Formula & Symmetry & Case & Functional & Remark & Result & measured \\
\hline
Ga3AlO6 & R-3 & Si on Al's site & DFT-HSE06 & further charges may be stable & transition level above valence band (+1/0) 5.27 eV; transition level below conduction band (+1/0) 0.02 eV & - \\
AgCd$_{2}$AlS$_{4}$ & I$\bar{4}$2m & $\mathrm{In_{Cd}}$ & DD-RSH-CAM & further charges may be stable & transition level above valence band (+1/0) 3.09 eV; transition level below conduction band (+1/0) 0.04 eV & - \\
La$_{3}$AgO$_{6}$ & P2/m & $\mathrm{V_{La}}$, 2n site at (0.39, 0.5, 0.23) & DFT-HSE06 & further charges may be stable & transition level above valence band (+1/0) 0.79 eV; transition level below conduction band (+1/0) 1.67 eV; transition level above valence band (0/-1) 1.58 eV; transition level below conduction band (0/-1) 0.89 eV; transition level above valence band (-1/-3) 1.93 eV; transition level below conduction band (-1/-3) 0.54 eV & - \\
Ag2HgSnTe2S2 & #5 & N_Te defect & r2SCAN+rVV10 with HSE06 band edges & - & transition level above valence band (0/-1) 0.10 eV; transition level below conduction band (0/-1) 0.55 eV & - \\
In7AlP8 & F-43m & Fe on In's site, site 4a at 0 0 0 & DFT-HSE06 & - & transition level above valence band (0/-1) 0.79 eV; transition level below conduction band (0/-1) 0.91 eV & - \\
Lu$_{6}$WO$_{12}$ & R$\bar{3}$ & $\mathrm{Zr_{Lu}}$ & DFT-HSE06 & further charges may be stable & transition level above valence band (+1/0) 3.35 eV; transition level below conduction band (+1/0) 0.96 eV & - \\
3R delafossite YCuO$_{2}$ & - & $\mathrm{Mg_{Cu}}$ & r2SCAN with HSE06 band edges & - & transition level above valence band (+1/0) 2.56 eV; transition level below conduction band (+1/0) 1.35 eV; transition level above valence band (0/-1) 2.79 eV; transition level below conduction band (0/-1) 1.12 eV; transition level above valence band (-1/-2) 3.60 eV; transition level below conduction band (-1/-2) 0.32 eV & - \\
Sr$_{3}$SiO & Pnma & $\mathrm{O_{Si}}$ & r2SCAN+rVV10 with HSE06 band edges & further charges may be stable & transition level above valence band (+1/0) 0.38 eV; transition level below conduction band (+1/0) 0.32 eV & - \\
MgHgZn$_{2}$S$_{4}$ & I$\bar{4}$2m & $\mathrm{V_{S}}$ & DD-RSH-CAM & - & transition level above valence band (+2/0) 1.59 eV; transition level below conduction band (+2/0) 1.71 eV & - \\
Cu2Ga2Se3S & C2 & Si on Ga's site & r2SCAN with HSE06 band edges & - & transition level above valence band (+1/0) 1.52 eV; transition level below conduction band (+1/0) 0.01 eV & - \\
Mg$_{3}$TeSe$_{2}$ & Cc & $\mathrm{V_{Se}}$, Wyckoff site 4a, x = 0.39, y = 0.25, z = 0.63 & DD-RSH-CAM & - & transition level above valence band (+2/0) 2.24 eV; transition level below conduction band (+2/0) 1.80 eV; transition level above valence band (0/-1) 3.62 eV; transition level below conduction band (0/-1) 0.42 eV & - \\
diamond-cubic Ge & Fd$\bar{3}$m & $\mathrm{N_{Ge}}$-$\mathrm{V_{Ge}}$ associate & DFT-HSE06 & - & transition level above valence band (0/-1) 0.16 eV; transition level below conduction band (0/-1) 0.59 eV; transition level above valence band (-1/-2) 0.42 eV; transition level below conduction band (-1/-2) 0.33 eV; transition level above valence band (-2/-3) 0.62 eV; transition level below conduction band (-2/-3) 0.13 eV & - \\
MgSeO3 & Pnma & S on O's site, site 8d at 0.18 0.08 0.36 & DFT-HSE06 & - & transition level above valence band (+4/+2) 0.30 eV; transition level below conduction band (+4/+2) 5.31 eV; transition level above valence band (+2/0) 1.12 eV; transition level below conduction band (+2/0) 4.49 eV & - \\
Na$_{2}$BeB$_{2}$O$_{5}$ & C2/c & $\mathrm{Al_{Be}}$ & DFT-HSE06 & - & transition level above valence band (+1/0) 6.00 eV; transition level below conduction band (+1/0) 0.76 eV; transition level above valence band (0/-1) 6.19 eV; transition level below conduction band (0/-1) 0.57 eV & - \\
baddeleyite (ZrO$_{2}$) & - & $\mathrm{C_{O}}$-$\mathrm{Sr_{Zr}}$ associate & DFT-r2SCAN & - & transition level above valence band (+2/0) 2.50 eV; transition level above valence band (0/-1) 2.50 eV; transition level above valence band (-1/-2) 2.83 eV; transition level above valence band (-2/-4) 3.10 eV & - \\
PdGeSeS$_{2}$ & C2/m & $\mathrm{N_{S}}$, Wyckoff position 4i (0.13, 0, 0.96) & DD-RSH-CAM & - & transition level above valence band (0/-1) 1.16 eV; transition level below conduction band (0/-1) 1.32 eV & - \\
YWN$_{3}$ & P2$_{1}$/m & $\mathrm{N_{W}}$ & r2SCAN with HSE06 band edges & - & transition level above valence band (+3/-1) 0.98 eV; transition level below conduction band (+3/-1) 1.40 eV & - \\
ZnAl$_{2}$GeN$_{4}$ & I$\bar{4}$2m & $\mathrm{Mg_{Al}}$ & r2SCAN with HSE06 band edges & further charges may be stable & transition level above valence band (0/-1) 0.79 eV; transition level below conduction band (0/-1) 3.44 eV & - \\
Ag$_{2}$Cd$_{3}$P$_{10}$ & R3m & $\mathrm{V_{Cd}}$ & DFT-HSE06 & further charges may be stable & transition level above valence band (0/-2) 0.94 eV; transition level below conduction band (0/-2) 0.59 eV & - \\
6H-ZnS & - & $\mathrm{P_{S}}$, Wyck. 2b, frac. coords. 1/3 2/3 0.29 & DFT-HSE06 & further charges may be stable & transition level above valence band (+2/+1) 0.03 eV; transition level below conduction band (+2/+1) 3.36 eV; transition level above valence band (+1/0) 0.55 eV; transition level below conduction band (+1/0) 2.84 eV; transition level above valence band (0/-1) 0.86 eV; transition level below conduction band (0/-1) 2.53 eV & ZnS (phase not stated): defect level above the valence band 550 meV (for P, acceptor) \\
Zn$_{4}$TeSe$_{3}$ & P$\bar{4}$3m & $\mathrm{Li_{Zn}}$ & DFT-HSE06 & further charges may be stable & transition level above valence band (0/-1) 0.10 eV; transition level below conduction band (0/-1) 2.03 eV & - \\
scheelite-type KTcO$_{4}$ & I4$_{1}$/a & $\mathrm{K_{i}}$ & DD-RSH-CAM & further charges may be stable & transition level above valence band (+1/0) 5.51 eV; transition level below conduction band (+1/0) 1.60 eV & - \\
4H-SiC & P6$_{3}$mc & $\mathrm{Al_{Si}}$-$\mathrm{B_{Si}}$ associate & DFT-r2SCAN & - & transition level above valence band (0/-1) 0.19 eV; transition level above valence band (-1/-2) 0.70 eV & - \\
P$_{2}$O$_{5}$ & Fdd2 & $\mathrm{H_{i}}$ & DFT-HSE06 & - & transition level above valence band (+1/-1) 4.69 eV; transition level below conduction band (+1/-1) 2.93 eV & - \\
Nb$_{2}$P$_{4}$O$_{15}$ & P2$_{1}$ & $\mathrm{C_{O}}$, Wyckoff site 2a, x = 0.48, y = 0.77, z = 0.72 & r2SCAN with HSE06 band edges & further charges may be stable & transition level above valence band (+2/+1) 2.35 eV; transition level below conduction band (+2/+1) 3.00 eV; transition level above valence band (+1/0) 3.58 eV; transition level below conduction band (+1/0) 1.76 eV & - \\
CuMg2AlSe4 & I-42m & Mg on Cu's site & r2SCAN with HSE06 band edges & - & transition level above valence band (+1/0) 2.67 eV; transition level below conduction band (+1/0) 0.05 eV & - \\
θ-Al2O3 & C2/m & N on O's site next to a vacancy of O & DFT-HSE06 & a lower state of N_O–v_O(+2) may be missing & transition level above valence band (+3/+2) 0.26 eV; transition level below conduction band (+3/+2) 6.31 eV; transition level above valence band (+2/+1) 1.22 eV; transition level below conduction band (+2/+1) 5.35 eV & - \\
La2ScAlO6 & P21/c & interstitial H & r2SCAN with HSE06 band edges & - & transition level above valence band (+1/-1) 3.84 eV; transition level below conduction band (+1/-1) 2.06 eV & - \\
chalcopyrite ZnSnP$_{2}$ & I$\bar{4}$2d & $\mathrm{V_{Sn}}$ & r2SCAN with HSE06 band edges & further charges may be stable & transition level above valence band (+2/+1) 0.04 eV; transition level below conduction band (+2/+1) 1.63 eV; transition level above valence band (+1/0) 0.28 eV; transition level below conduction band (+1/0) 1.40 eV & - \\
CaSn(BO$_{3}$)$_{2}$ & R$\bar{3}$ & $\mathrm{F_{O}}$ & DFT-HSE06 & - & transition level above valence band (+1/-1) 4.39 eV; transition level below conduction band (+1/-1) 1.49 eV & - \\
Hf$_{2}$N$_{2}$S & P$\bar{3}$m1 & $\mathrm{Si_{N}}$ & r2SCAN with HSE06 band edges & further charges may be stable & transition level above valence band (0/-1) 1.59 eV; transition level below conduction band (0/-1) 0.17 eV & - \\
pyrope (Mg$_{3}$Al$_{2}$Si$_{3}$O$_{12}$) & - & $\mathrm{V_{O}}$ & r2SCAN with HSE06 band edges & further charges may be stable & transition level above valence band (+2/0) 3.88 eV; transition level below conduction band (+2/0) 3.17 eV & - \\